Simulation summary

indium phosphide (#216), In vacancy at the In-core 30° Shockley partial, Burgers vector 1/6⟨112⟩, line along ⟨110⟩, glide plane (111), core structure: glide set, with its core atoms paired along the line, one defect per 16.7 Å of line / HSE06 on r2SCAN geometries (remark: not checked against measurements; a neighbour fills the vacancy at the core or in the bulk) / thermodynamically stable defect charge state at the core, E_F at 65% of the band gap above the VBM: 1 e / ground-state charge of the defect in bulk material away from the dislocation, Fermi level 65% of the gap above the valence band edge: 1 e / charge transition level ε(+3/+1) in the bulk, relative to the VBM: 0.39 eV / charge transition level ε(+1/-3) in the bulk, relative to the VBM: 1.08 eV
silicon carbide (#186), O_i at the 90° C-core Shockley partial in the basal plane, 4H polytype, Burgers vector 1/3⟨1-100⟩, line along ⟨11-20⟩, glide plane (0001), core structure: glide set, with the single-period reconstruction, one defect per 12.3 Å of line / HSE06 on r2SCAN geometries (remark: not checked against measurements) / most stable charge state at the dislocation core with the Fermi level at mid-gap: 1 e / lowest-formation-energy charge state in the bulk crystal, E_F at midgap: 0.00 e / Fermi level above the bulk VBM at which the defect at the core changes between charge states +2 and +1: 1.55 eV / Fermi level above the bulk VBM at which the defect at the core changes between charge states +1 and 0: 2.10 eV / charge transition level ε(0/-2) in the bulk, relative to the VBM: 2.50 eV